Calculations on MgCu2HfTe4 [I-42m, no. 121] with HSE yield an enthalpy of formation of -0.6 eV atom⁻¹.

With r²SCAN, we obtain for Cd2HgZnTe4 [Pm, no. 6] an enthalpy of formation of -0.5 eV atom⁻¹.

Calculations on InBPSb [P2221, no. 17] with PBEsol+D3(BJ) (remark: doubtful: it includes the strain energy of another functional's geometry) yield an enthalpy of formation of 0.3 eV atom⁻¹.

Calculations on half-Heusler TiCoAs [F-43m] with PET-OMat-S (machine-learned potential) yield an enthalpy of formation of -0.8 eV atom⁻¹.

Calculations on Y2Ni2Sn [Immm] with GGA-PBEsol yield an enthalpy of formation of -0.6 eV atom⁻¹.

With r²SCAN, we obtain for RuIrCo [P3m1, no. 156] (remark: doubtful: it includes the strain energy of another functional's geometry) an enthalpy of formation of 0.0 eV atom⁻¹.

Calculations on Sr2GeTe4 [P21/m] with PET-OMat-S (machine-learned potential) yield an enthalpy of formation of -0.9 eV atom⁻¹.

With SCAN, we obtain for Sn4B2TeSe [P-6m2, no. 187] (remark: doubtful: it includes the strain energy of another functional's geometry) an enthalpy of formation of 0.4 eV atom⁻¹.

Calculations on KNaCdSnS4 [I-4] with LAK (remark: doubtful: it includes the strain energy of another functional's geometry) yield an enthalpy of formation of -1.1 eV atom⁻¹.

With HSE, we obtain for Y5OSe4 [I4/m] (remark: doubtful: it includes the strain energy of another functional's geometry) an enthalpy of formation of -2.0 eV atom⁻¹.

With PET-OMAD-S (machine-learned potential), we obtain for Na3BrI2 [Imm2, no. 44] an enthalpy of formation of -1.4 eV atom⁻¹.

With LAK, we obtain for WTa3Se8 [P-6m2, no. 187] (remark: doubtful: it includes the strain energy of another functional's geometry) an enthalpy of formation of -0.7 eV atom⁻¹.